DFT results

With r²SCAN+rVV10+SOC, we obtain for the Sn$_{Sb}$ defect in Mo$_5$Sb$_4$ [I4/m] (1 out of 12) a density of states within about 0.4 eV of the Fermi level of 0.560 states/eV per atom.
Calculations on the Co$_{Si}$ defect in nickel monosilicide [Pmmn] (12.5% Co doping) with HISS yield a density of states within about 0.4 eV of the Fermi level of 0.150 states/eV per atom, a spin polarisation near the Fermi level of 7.94 %, a net spin moment of the cell of 1.833 μB and a largest spin moment on one atom of 1.792 μB.
Calculations on the (010) facet of AlCdCuS$_3$ [Cm] (3.8 Å slab) with HISS yield an ionization potential of 6.57 eV.
Calculations on Hg$_3$BeTe$_2$S$_2$ [Amm2] with LDA yield a formation energy of -0.20 eV per atom.
Calculations on the (100) facet of InCu$_2$Sc$_2$ [P4/mbm] (14.3 Å slab) with AM05 (remark: doubtful: it includes the strain energy of another functional's geometry) yield a surface energy of 1.73 J/m².
Calculations on a (10-10) thin film of AlCo$_3$Sc$_2$ (around 9 Å in thickness, indices relative to the ordered structure's axes, outermost Co exchanged for Ir) with HSE06 yield a theoretical band gap of 0.00 eV.
Calculations on SbAlTe$_3$ [P2$_1$/m] with HSE06 (remark: doubtful: the gap is so narrow that the bands may be inverted) yield a hole mass (harmonic mean over directions) of 0.551 m_e.
With r²SCAN, we obtain for the (010) facet of Ga$_2$Ni$_4$Y$_2$Sr [C2/m] (8.1 Å slab) a mean distance to the nearest neighbour of 2.509 Å, a distance between the film's outermost nuclei of 6.969 Å and a shortest distance between two atoms of 2.333 Å.
Calculations on the Vac$_{S}$[0] defect in Pb$_2$STe [P-1] (32-atom host supercell) with M06-SX yield a theoretical widest gap near the Fermi level of 0.558 eV and a theoretical gap between filled and empty levels of 0.515 eV.
With HSE06, we obtain for the Br$_{Fe}$ defect (site 2 of 2) in 6H-FeBaO$_3$ (1 out of 6) (remark: doubtful: the cell isn't fully relaxed) a density of states within about 0.4 eV of the Fermi level of 0.054 states/eV per atom, a spin polarisation near the Fermi level of 100 %, a net spin moment of the cell of 21 μB and a largest spin moment on one atom of 4.034 μB.
With PBEsol, we obtain for the Vac$_{Ag}$[0] defect (next to 2 Ag, 6 Hf and 3 Zn) in ZnAgHf [P-62m] (27-atom host supercell) a density of states within about 0.4 eV of the Fermi level of 0.622 states/eV per atom.
Calculations on a neutral V vacancy in VTe4 [Cccm] (30-atom cell, V-rich) with PBEsol yield a formation energy of 1.76 eV.
Calculations on ThCs$_2$I$_6$ [Fm-3m] with BEEF-vdW yield a formation energy of -1.71 eV per atom.
With HISS, we obtain for the (100) facet of Al$_3$Cu$_7$ [C2/m] (6.4 Å slab) (remark: doubtful) a work function of 4.46 eV.
Calculations on Pb substituting for Bi in IrBiSe [P213] (1 in 8) with PBEsol (remark: doubtful) yield a substitution energy of 0.63 eV.
With r²SCAN, we obtain for the Ar$_{i}$[0] defect in ZnAuCa$_4$ [P4/mmm] (relative to the pure elements, supercell of 24 atoms) a formation energy of 2.56 eV.
Calculations on the Sb$_{Se}$ defect (6-fold site) in Cs$_2$Se$_2$O$_5$ [P1] (1 out of 6) with r²SCAN50 yield a theoretical gap between filled and empty levels of 5.190 eV, a net spin moment of the cell of 1 μB and a largest spin moment on one atom of 0.370 μB.
With PET-OMat-S (machine-learned potential), we obtain for the W$_{Nb}$ defect in MoNb$_2$Ti [Fm-3m] (1 out of 32) a substitution energy of -0.02 eV.
Calculations on the (100) surface of Ba2MgAs2 [Cmc21] (9.1 Å film) with SCAN+rVV10 yield an ionization potential of 3.37 eV.
With HSE06, we obtain for TlVNb$_4$ [Amm2] a theoretical band gap of 0.00 eV.
Calculations on Hf substituting for Ti (site 2 of 3) in Ti5MoCo4 [P4/mmm] (1 in 20) with r²SCAN yield a lattice constant a of 3.039 Å, a lattice constant c of 14.70 Å, a mean distance from the doped site to its 14 nearest neighbours of 2.793 Å and a change in volume per atom of 0.948 %.
Calculations on a P_As center (3-fold site) in hexagonal Tb2NiAs2 [P6_3/mmc, #194] (1/12 substitution) with MACE-MPA-0 (machine-learned potential) yield a substitution energy of -0.42 eV.
Calculations on NiPdCo$_3$ [R3m] with MS-B86bl yield a net magnetic moment of 1.28 μB per atom.
Calculations on the (11-20) facet of titanium(II) selenide [P-6m2] (10.1 Å slab) with r²SCAN yield a surface energy of 1.28 J/m².
Calculations on the (010) facet of Pt$_2$RhGe$_4$ [C2/m] (5.0 Å slab) with r²SCAN yield a surface energy of 1.29 J/m².
Calculations on Pb$_2$Ni$_9$Ge [P-3m1] with r²SCAN+rVV10 (remark: doubtful: it includes the strain energy of another functional's geometry) yield an energy of mixing from Ni3Ge and Ni3Pb in the Pm-3m structure of 26.81 meV/atom.
Calculations on Mn$_6$Nb$_3$TaTi$_2$ [I4mm] with PBEsol yield a theoretical band gap of 0.00 eV.
With HSE03, we obtain for a two-dimensional crystal of MoNbS$_3$Se [Pm] (2 ML) (remark: doubtful) a work function of 6.05 eV.
With rev-vdW-DF2, we obtain for BaSbSe$_2$F [P2$_1$/c] (remark: doubtful: it includes the strain energy of another functional's geometry) a formation energy of -1.75 eV per atom.
Calculations on ScAsO3 [R3m] with LDA yield a bulk modulus of 100 GPa.
Calculations on the (100) facet of PtCs$_2$H$_4$ [P4$_2$/mnm] (15.2 Å slab) with PBEsol yield an electron affinity of 1.29 eV.
Calculations on the (10-10) surface of SrCu3Si2 [P63/mmc] (10.4 Å film) with HSE06 yield a work function of 3.88 eV.